At the hybrid DFT (HSE06) level, C on O's site in MgO (space group Fm-3m) (charge +2, spin 1, about C2v symmetry, nucleus: Mg with 5 O at 1.90 to 2.16 Å and 1 C at 2.10 Å, 2.1 Å from the atom with the most spin, mean of 2 alike) (remark: this charge is never the stable one; the isotropic part lacks core polarization) shows an isotropic ²⁵Mg hyperfine coupling a of 1.00 MHz and an axial ²⁵Mg hyperfine coupling b (A∥ = a + 2b) of -0.81 MHz.

At the PBEsol on HSE06 geometries level, the Mg_Si–V_C pair in 4H-carborundum (4H polytype, charge -1, spin 1/2, on the hexagonal site of C and the quasi-cubic site of Si, about Cs symmetry, nucleus: Mg with 3 C at 2.09 to 2.12 Å, part of the defect, 3.0 Å from the atom with the most spin) (remark: the isotropic part lacks core polarization) shows an isotropic ²⁵Mg hyperfine coupling a of 0.37 MHz and an axial ²⁵Mg hyperfine coupling b (A∥ = a + 2b) of -0.20 MHz.

According to r2SCAN on HSE06 geometries, the F_O–Mg_Si pair in alpha-quartz silicon(IV) oxide (charge 0, spin 1/2, about C1 symmetry, nucleus: Mg with 3 O at 1.82 to 1.99 Å and 1 F at 1.95 Å, part of the defect, 1.99 Å from the atom with the most spin) (remark: HSE06, which gave the structure, may spread the hole too far; the isotropic part lacks core polarization) has an isotropic ²⁵Mg hyperfine coupling a of 3.70 MHz and an axial ²⁵Mg hyperfine coupling b (A∥ = a + 2b) of -0.18 MHz.

At the DD-PBE0 on HSE06 geometries level, the Mg_Hf–N_O pair in monoclinic hafnium(IV) oxide (charge +2, spin 1/2, on the O site with 3 Hf at a mean 2.08 Å, about C1 symmetry, nucleus: Mg with 4 O at 1.93 to 2.02 Å and 1 N at 2.03 Å, part of the defect, 2.03 Å from the atom with the most spin) (remark: the isotropic part lacks core polarization) shows an isotropic ²⁵Mg hyperfine coupling a of -12.3 MHz and an axial ²⁵Mg hyperfine coupling b (A∥ = a + 2b) of -1.57 MHz.

According to r2SCAN on HSE06 geometries, Mg_In in bixbyite diindium trioxide (charge +1, spin 1, on the In site with 6 O at a mean 2.19 Å, about C1 symmetry, nucleus: Mg with 6 O at 2.06 to 2.20 Å, part of the defect, 2.2 Å from the atom with the most spin) (remark: a lower, rearranged state exists; the isotropic part lacks core polarization) has an isotropic ²⁵Mg hyperfine coupling a of 2.79 MHz and an axial ²⁵Mg hyperfine coupling b (A∥ = a + 2b) of 0.06 MHz.

According to r2SCAN on HSE06 geometries, Mg_Al in sapphire (aluminum(III) oxide) (charge +1, spin 1, about C1 symmetry, nucleus: Mg with 6 O at 1.94 to 2.36 Å, part of the defect, 2.36 Å from the atom with the most spin) (remark: the isotropic part lacks core polarization) has an isotropic ²⁵Mg hyperfine coupling a of 0.92 MHz and an axial ²⁵Mg hyperfine coupling b (A∥ = a + 2b) of -0.29 MHz.

At the DD-PBE0 on HSE06 geometries level, Mg on Ga's site in wurtzite GaN (space group P63mc) (charge 0, spin 1/2, about C1 symmetry, nucleus: Mg with 4 N at 2.03 to 2.05 Å, part of the defect, 2.05 Å from the atom with the most spin) (remark: may not be the lowest state of this charge; the cell is far too small for this state; the isotropic part lacks core polarization) shows an isotropic ²⁵Mg hyperfine coupling a of 1.94 MHz and an axial ²⁵Mg hyperfine coupling b (A∥ = a + 2b) of -0.18 MHz.

According to r2SCAN on HSE06 geometries, Mg_Si in β-trisilicon tetranitride (space group P6₃/m) (charge -1, spin 1/2, about Cs symmetry, nucleus: Mg with 4 N at 1.93 to 2.01 Å, part of the defect, 2.01 Å from the atom with the most spin) (remark: the isotropic part lacks core polarization) has an isotropic ²⁵Mg hyperfine coupling a of 2.60 MHz and an axial ²⁵Mg hyperfine coupling b (A∥ = a + 2b) of -0.14 MHz.

At the hybrid DFT (HSE06) level, Mg_C in cubic diamond (carbon) (charge +1, spin 3/2, about Td symmetry, nucleus: Mg with 12 C at 1.87 to 2.56 Å, part of the defect, 1.87 Å from the atom with the most spin) (remark: the isotropic part lacks core polarization) shows an isotropic ²⁵Mg hyperfine coupling a of 14.2 MHz and an axial ²⁵Mg hyperfine coupling b (A∥ = a + 2b) of 0.00 MHz.

At the PBEsol on HSE06 geometries level, Mg_Sn in rutile tin(IV) oxide (space group P4₂/mnm) (charge +1, spin 3/2, about Cs symmetry, nucleus: Mg with 6 O at 1.96 to 2.22 Å, part of the defect, 2.18 Å from the atom with the most spin) (remark: a lower, rearranged state exists; the ground state is unsure; not a gapped ground state in this method; the isotropic part lacks core polarization) shows an isotropic ²⁵Mg hyperfine coupling a of 1.41 MHz and an axial ²⁵Mg hyperfine coupling b (A∥ = a + 2b) of 0.02 MHz.

According to hybrid DFT (HSE06), Mg_Si in elemental silicon-I (charge -1, spin 1/2, about C3v symmetry, nucleus: Mg with 4 Si at 2.49 to 2.66 Å, part of the defect, 2.66 Å from the atom with the most spin) (remark: the isotropic part lacks core polarization) has an isotropic ²⁵Mg hyperfine coupling a of 3.52 MHz and an axial ²⁵Mg hyperfine coupling b (A∥ = a + 2b) of -3.13 MHz.

At the PBEsol on HSE06 geometries level, the Mg_Zn–Zn_Ga pair in monoclinic indium gallium zinc oxide (space group P2/m) (Ga and Zn ordered in rows, charge 0, spin 1/2, about C1 symmetry, nucleus: Mg with 5 O at 1.96 to 2.10 Å, part of the defect, 2.04 Å from the atom with the most spin) (remark: the isotropic part lacks core polarization) shows an isotropic ²⁵Mg hyperfine coupling a of 1.67 MHz and an axial ²⁵Mg hyperfine coupling b (A∥ = a + 2b) of -0.14 MHz.

According to r2SCAN on HSE06 geometries, the Mg_Zn–V_Zn pair in wurtzite zinc monoxide (space group P6₃mc) (charge -1, spin 1/2, about Cs symmetry, nucleus: Mg with 4 O at 1.88 to 1.98 Å, part of the defect, 3.36 Å from the atom with the most spin) (remark: the isotropic part lacks core polarization) has an isotropic ²⁵Mg hyperfine coupling a of 0.21 MHz and an axial ²⁵Mg hyperfine coupling b (A∥ = a + 2b) of -0.05 MHz.